DFT results

S3 Sb16 Se21 [#2], F at an interstitial site by r2SCAN+rVV10, against HSE06's band edges -> donor ionization energy 1.19 eV, acceptor ionisation energy (E_A − E_V) 0.28 eV, deepest defect level measured from the nearest band edge 0.28 eV
Cl4 I1 Li5 [#166], (10-17)-oriented surface by DFT-r2SCAN -> surface energy γ 0.10 J m-2